Calculated properties

With B3LYP-D4/C-PCM, we obtain for the first intermediate in the aqueous cleavage of the Ta-O bond of TaO(OH)2-OTaO(OH)2 (a cluster model of Ta2O5) by H3PO4 (3 further explicit waters, etchant at 1 mol/L, a path on which the metal first binds the new group; at this point: with the bond whole and a new group other than water on the metal) a r(Ta–O_leaving) of 1.936 Å.

Calculations on one HF molecule in hydrogenated amorphous silicon, with 10% H (modelled as H12Si108) (at one cell's lowest site, centred 2.22 Å from the nearest atom of the undisturbed glass, closest contact H to H 1.47 Å, at rest) with r2SCAN+rVV10 (remark: a learned potential made the glass; for the intact gas, which may also react with the glass) yield a highest harmonic eigenfrequency of the guest with the glass immobilised of 3560 cm⁻¹, a harmonic vibrational frequency of the guest's 2nd highest mode with the glass atoms frozen of 450 cm⁻¹, a guest harm. vib. freq. (3rd highest, glass fixed) of 430 cm⁻¹, a 4th highest harmonic eigenfrequency of the guest with the glass immobilised of 170 cm⁻¹, a 5th highest harmonic eigenfrequency of the guest with the glass immobilised of 80 cm⁻¹ and a 6th highest harmonic eigenfrequency of the guest with the glass immobilised of 70 cm⁻¹.

With ωB97M-V/SMD//B3LYP-D4 with 12 explicit outer waters and a learned potential's vibrations, we obtain for the aqueous conversion of [Pb(NH3)2(OH)(H2O)2]⁺ (square pyramidal, singlet) to [Pb(NH3)2(OH)(H2O)]⁺ (seesaw, singlet) (balanced by liquid water) (remark: not checked against measurements; unsure by about 10 kJ/mol) a standard Gibbs free energy change at 25 °C of 7.0 kJ mol⁻¹.

With rev-vdW-DF2, we obtain for atomic N overlayer on TiN(100) with both N and Ti exposed (1.07 nm² cell) (remark: not checked against measurements; the surface itself rearranges) an adsorbate formation energy averaged over the layer, 3.7 nm⁻², with the chemical potential set by N2(g) of 1.00 eV, an adsorbate formation energy averaged over the layer, 5.6 nm⁻², with the chemical potential set by N2(g) of 1.06 eV, an adsorbate formation energy averaged over the layer, 7.5 nm⁻², with the chemical potential set by N2(g) of 1.09 eV, an adsorbate formation energy averaged over the layer, 9.3 nm⁻², with the chemical potential set by N2(g) of 1.10 eV and an adsorbate formation energy averaged over the layer, 11.2 nm⁻², with the chemical potential set by N2(g) of 1.14 eV.

Calculations on cubic InP (F-43m) (in tension along [221], other stresses relaxed) with DFT (PBEsol) (remark: not checked against measurements) yield a nominal tensile strain at the stress maximum of 20 %.

Calculations on Au migration by the vacancy mechanism in RuAl (Pm-3m) (on Ru's site, paired with a vacancy of Ru, rich limits set by the pure elements or spontaneous vacancies, ignoring other compounds) with RPBE on r2SCAN geometries (remark: the same calculation in r2SCAN missed its lab check; an upper bound; diffusion in real samples may be far faster) yield a Ru-rich activation energy for diffusion via equilibrium vacancies of 3.69 eV and an Al-rich activation energy for diffusion via equilibrium vacancies of 2.43 eV.

With RPBE on r2SCAN+rVV10 geometries, we obtain for an Ir adatom on a free-standing 1H-MoS2 monolayer with a single top-side S vacancy, biaxially stretched by 4% (remark: not checked against measurements; leaving the opening costs more) an activation energy for passing through the sheet from above, starting from the landing site of 2.62 eV and an Ea for penetration of the sheet from below, from the landing site of 2.62 eV.

With HSE06 hybrid DFT, we obtain for V_O with added N near the a-Al2O3/a-InGaZn4O7 interface (5.2 Å into the amorphous Al2O3 from interface 1) (remark: one site in one model; shallow levels aren't counted) a lowest-formation-energy charge state with the Fermi level at the valence band edge of amorphous InGaZn4O7 of 1 e and an equilibrium charge state at EF = EC in a-InGaZn4O7 of -1 e.

Calculations on the reaction O-H* + Hf(OtBu)4 → O-Hf(OtBu)3* + tBuOH (Hf(OtBu)4 = tetrakis(tert-butoxo)hafnium) at a full inhibitor layer of butanethiol (bound by BuSH + OH* → C4H9S* + H2O; 3.3 per nm²), less one molecule per cell, on amorphous HfO2 with 6.7 OH per nm² (1.19 nm² cell, gas at 10 Pa) with transition-state theory on optB88-vdW//r2SCAN+rVV10 (remark: not checked against measurements; an unconfirmed saddle; crowded by its periodic images; one patch of a glass that a learned potential made; the separated products may be too high; with estimated vibrations) yield a lg(r_net / s⁻¹) per site, competing pathways excluded, T = 150 °C of 4.1, a lg(r_net / s⁻¹) per site, competing pathways excluded, T = 250 °C of 3.2 and a lg(r_net / s⁻¹) per site, competing pathways excluded, T = 350 °C of 1.7.

With DFT-LDA, we obtain for polar orthorhombic (Pca21) ZrO2 with Sr on 3.12% of the cation sites and compensating vacancies on 1.56% of the O sites ((111) film at -2% biaxial strain, one quasi-random Zr31SrO63 cell, single domain, axis 1 the long one and 3 along the polarization as counted from fluorite) (remark: not checked against measurements) a d33,eff of a clamped film along the film normal of -4.50 pm/V.

Calculations on phenylphosphonic acid adsorbed on methylated amorphous SiO2 (a model of SiOCH), with 2.8 Si-CH3 and 1.4 OH per nm² (1.45 nm² cell) with transition-state theory on r2SCAN+rVV10 (remark: not checked against measurements; one patch of a glass that a learned potential made; the slab may have a lower form) yield an Arrhenius activation energy of molecular desorption at 250 °C of 1.34 eV, a log10 of the attempt frequency for molecular desorption in s⁻¹ at 250 °C of 19.3, a common logarithm of k_des in s⁻¹ for the molecularly adsorbed species leaving intact at 150 °C of 3.3, a common logarithm of k_des in s⁻¹ for the molecularly adsorbed species leaving intact at 250 °C of 6.3, a common logarithm of k_des in s⁻¹ for the molecularly adsorbed species leaving intact at 350 °C of 8.4 and a common logarithm of k_des in s⁻¹ for the molecularly adsorbed species leaving intact at 450 °C of 9.9.

Calculations on the ligand-exchange equilibrium [SbF5(OH)]⁻ + HF ⇌ [SbF6]⁻ + H2O in water with DLPNO-CCSD(T)/CBS//B3LYP-D4 plus ωB97M-V/SMD solvation with no outer waters (remark: not checked against measurements, and ωB97M-V/SMD's mean absolute error on binding constants is 8.1 log units) yield a logarithmic equilibrium constant log K at 25 °C of 3.0.